Computed values

[one-shot HSE06 on r2SCAN+rVV10 orbitals and geometries] a free-standing (01-11) film of 6 cation layers cut from hexagonal (P-3m1) La2O3, indexed on a 3.9 × 3.9 × 6.1 Å cell, 2×1 cell, with 3 HF taken up on each face per 55 Å² cell (remark: not checked against measurements; sensitive to the arrangement of H; the k-mesh can miss a band edge): average bulk-based EA of the two surfaces = 0.96 eV
[HSE06 on r2SCAN geometries] amorphous In-Ga-Zn oxide (In:Ga:Zn = 1:1:2), Zn atom (bonded to 4 O; 3.79 Å from the defect) at an O vacancy (charge +2; the missing O was bonded to 4 Zn; nearest metals Zn at 2.2 Å, Zn at 2.5 Å, Zn at 2.6 Å, Ga at 3.3 Å and Ga at 3.6 Å) (remark: such values missed their lab check; a learned potential made the glass): ⁶⁷Zn quadrupole coupling constant (C_Q) = 22.1 MHz
[PBE0-D3(BJ)/SMD//B3LYP-D4 with no outer waters] aqueous conversion of [La(HO2)2(OH)(H2O)3] (roughly dodecahedral, singlet, ligand bound by 2 O and 2 OH, protonated at coordinated O ×2) to [La(HO2)2(OH)(H2O)5] (capped square antiprismatic, singlet, ligand bound by 1 O and 2 OH, protonated at coordinated O ×2), balanced by liquid water; ligand, in any protonation state: peroxide (remark: not checked against measurements): change in standard Gibbs free energy at 25 °C = 25.4 kJ mol⁻¹
[B3LYP-D4/C-PCM with no outer waters] aqueous [Cr(C2HO4)(H2O)4]²⁺ ion, octahedral, quartet, ligand bound by 2 carboxyl O, protonated at carboxyl O; ligand, in any protonation state: oxalate: O–H bond length for the most positively charged H = 0.983 Å, zero-point energy correction = 370.0 kJ mol⁻¹, coordination number of Cr = 6
[optB88-vdW//rev-vdW-DF2] decomposition of adsorbed Hf(NH3)F3 to adsorbed HfF3 and adsorbed NH3 on Hf/N-terminated HfN(100) (remark: this method puts whole depositions too far uphill): reaction energy relative to isolated adsorbed species, without coadsorbate interactions = -0.17 eV
[RPBE//r2SCAN+rVV10] FeCl2(10-14), reaction Fe* + 2 Cl* + 2 CO(g) → Fe vacancy + FeCl2(CO)2(g) at a top Fe atom (originally bonded to 5 Cl), 1.50 nm² cell (remark: not checked against measurements; includes a rearrangement of the surface; its electronic state is in doubt; the vacancy's form may be peculiar to r2SCAN+rVV10): energy of the overall reaction per atom removed = -1.16 eV
[r²SCAN] diffusion of the pair of substitutional Sn and a vacancy on Si sites along the coincidence interface of tetragonal MoSi2(110) with Ti-terminated TiN(111), matched at 4:9 surface cells, rotated by 0.1°, TiN strained by 0.9% and 0.6% (remark: this method missed its lab check; an idealized interface; may be too low, as the bulk's cell is small): energy change on moving the defect from bulk MoSi2 to the boundary (negative if energetically favourable) = -1.82 eV
[HSE06-D3(BJ)//r2SCAN+rVV10 with a CCSD(T) cluster correction] bare (0001) surface of α-quartz SiO2, capped by siloxane (Si–O–Si) bridges, etch step (*O)2SiF2 + HF(g) + NH3(g) → (*O)SiF3 + *OH + NH3(g) (HF breaking the Si-O back bond, with NH3 as the proton's relay; once the site has reacted with 2 HF), simulation cell of 1.44 nm² (remark: r2SCAN+rVV10 missed its lab check on barriers; a barrierless path may exist; a higher saddle may lie on the way; the saddle covers only a later part of the step; the saddle covers only part of the step): transition-state energy relative to the adsorbed products = 0.12 eV
[PBEsol on HSE06 geometries] antiferrodistortive SrTiO3, Ni at the Ti position, charge -2, spin 1, about C4h symmetry, nucleus: Ti with 6 O at 1.82 to 2.05 Å, 3.85 Å from the atom with the most spin, mean of 6 alike (remark: some of the distortion may be the host's own): spin density integrated over the atom's Voronoi cell = 0.010 electrons
[r²SCAN] TaN in P-6m2, Sc diffusion via vacancies, substitutional on the Ta site, paired with V_Ta (remark: not checked against measurements): binding energy of the solute–vacancy pair (positive values mean binding) = 0.63 eV
[TASK on r2SCAN+rVV10 geometries] hexagonal 2H-MoSe2 (P63/mmc) with Se sites 1% occupied by Cl (3.2×10²⁰ dopants/cm³), bulk vdW solid, neutral dopant array, undoped-host lattice parameters from r2SCAN+rVV10, site point group 3m, SOC off (remark: not checked against measurements; another form is close in energy, and other methods may prefer it; its carriers are neither clearly free nor bound): theoretical mean in-gap impurity-band position ⟨E_IB⟩ − E_VBM (majority spin) = 1.16 eV, theoretical E_min − E_VBM for the majority-spin impurity band in the gap = 1.09 eV, theoretical top of the majority-spin in-gap impurity band relative to the VBM = 1.21 eV, fractional occupation of the majority-spin impurity band in the band gap = 48 %, weight of the majority-spin in-gap impurity states on the Cl site = 5 %, weight of the majority-spin in-gap impurity band on the neighbors of Cl = 54 %
[r2SCAN on HSE06 geometries] theta-Al2O3, Hf–H complex (Hf_Al–H_i), charge -1, spin 1/2, on the Al site with 6 O at a mean 1.93 Å, about Cs symmetry, nucleus: Al with 4 O at 1.77 to 1.86 Å, 2.88 Å from the atom with the most spin: ²⁷Al quadrupolar coupling constant = -4.51 MHz, spin density integrated over the atom's Voronoi cell = 0.201 electrons
[r2SCAN with HSE06 band edges + a polaron self-interaction correction] Al7BN8 in Cm, Na at the Al position, ordered alloy, Wyckoff 4b, NN: 4 N, d_avg = 1.90 Å, growth limit of lowest defect formation energy, Δμ(Na) = -0.03 eV, Δμ(Al) = -2.23 eV vs. elements (remark: a lower state may be missing; the host itself is unstable; the chemical potentials are unsure; not converged with the cell's size; not checked against measurements): formation energy in the -1 charge state with the Fermi level at the valence band maximum = 5.65 eV
[r2SCAN with a full core hole] amorphous In-Ga mixed oxide with a molar In-to-Ga ratio of 3:1, O atom (neighbours Ga at 1.93 Å (which has 4 O), In at 2.20 Å (5 O), In at 2.37 Å (5 O), In at 2.42 Å (6 O); 3.18 Å from the defect) at an O vacancy (charge 0; the missing O was bonded to 2 In and 2 Ga; nearest metals Ga at 1.7 Å, In at 2.3 Å, Ga at 2.4 Å, In at 2.5 Å and Ga at 3.5 Å), smeared by 1 eV, energy axis anchored to the peak position measured for ZnO (remark: not checked against measurements; a learned potential made the glass; the structure isn't a minimum in HSE06; it may ionize in a larger cell): O K-edge absorption intensity at the top of peak 1 of 2 (as a cross section) = 1.55 Mb, O K-edge XANES peak height (absolute cross section, 2nd of 2 peaks) = 0.70 Mb
[HSE06 on r2SCAN geometries] amorphous In-Ga mixed oxide with a molar In-to-Ga ratio of 1:2, O atom (bonded to 3 Ga; 2.74 Å from the defect) at an O vacancy holding one H (charge +1; as H on metal; the missing O was bonded to 1 In and 3 Ga; nearest metals Ga at 1.9 Å, Ga at 1.9 Å, Ga at 2.4 Å, In at 2.7 Å and Ga at 3.2 Å) (remark: such values missed their lab check; a learned potential made the glass): C_Q(¹⁷O) = 6.13 MHz
[rev-vdW-DF2] elementary step SiF2CH3(ad) → CH3(ad) + SiF2(ad) on HfSi(210) terminated by Si atoms (axis order b < c < a) (remark: not checked against measurements): reaction energy relative to isolated adsorbed species, without coadsorbate interactions = 0.74 eV